formula, case, functional, remark, result
amorphous ternary oxide containing indium and gallium in a mole ratio of 1 to 2, "O atom (bonded to 1 In and 2 Ga; 2.79 Å from the defect) at an O vacancy (charge 0; the missing O was bonded to 3 Ga; nearest metals Ga at 1.6 Å, Ga at 2.0 Å, Ga at 2.1 Å, In at 3.3 Å and Ga at 3.4 Å)", HSE06 on r²SCAN geometries, such values missed their lab check; a learned potential made the glass; includes a lasting rearrangement of the glass, C_Q(¹⁷O) -2.46 MHz
amorphous ternary oxide containing indium and zinc in a mole ratio of 5 to 1, "O atom (bonded to 2 In and 1 Zn; 2.72 Å from the defect) at interstitial H (charge -1; as a hydroxyl; nearest metals Zn at 2.5 Å, In at 2.6 Å, In at 2.9 Å, In at 2.9 Å and In at 3.0 Å)", r²SCAN, "such values missed their lab check; a learned potential made the glass; it may ionize in a larger cell; metals trap two of the electrons, and in HSE06 such forms are almost never as stable as charge +1", C_Q(¹⁷O) 4.26 MHz; asymmetry ηQ of the quadrupole coupling tensor 0.47